With r²SCAN, we obtain for HfNiZr2 in P4/mmm a volume of 19 A^3/atom.
Calculations on Cd5Hg2S6Se in Imm2 (-1% uniaxial strain along [100]) with HSE yield a cell parameter a of 4.154 Å, a unit-cell parameter b of 4.194 Å, a lattice constant c of 41.82 Å, a mass per unit volume of 5.627 g/cc, a mean nearest-neighbor separation of 2.558 Å and a smallest first-neighbour distance of selenium of 2.638 Å.
With HSE, we obtain for CuLiSc2Se4 in I-42m a theoretical minimum direct band gap of 2.640 eV.
With LDA, we obtain for α′-Ag3In a density of states within about 0.4 eV of the Fermi energy of 0.313 states/eV per atom.
Calculations on KLiMgTe2 in I-4m2 with GGA-PBEsol yield an electron effective mass of 0.20 m₀.
With PET-MAD-S 1.6 (machine-learned potential), we obtain for Br6SbTl in C2/m (remark: doubtful: it relaxed to a cell whose proportions differ from the given one's by over 8%) a softest optical mode frequency at q = 0 (negative if unstable) of 15.42 cm^-1.
Calculations on BaSrPt2Ni2 in Imm2 with GGA-PBEsol yield a density of states within about 0.4 eV of the Fermi energy of 0.631 states/eV per atom, a highest zone-center phonon frequency of the computed cell of 192.5 cm^-1 and an energy of mixing ΔE_mix (reference states: SrPtNi and BaPtNi, both in space group Imma) of 12.71 meV atom⁻¹.
Calculations on D022 Pt3V in I4/mmm (+2% biaxial strain in the (100) plane) with PBEsol+DMFT yield a largest paramagnetic-state d-shell local moment at long times of 0.694 Bohr magnetons, a largest instantaneous d-electron local moment of 1.994 Bohr magnetons and a quasi-particle mass in units of the bare band mass of 1.437.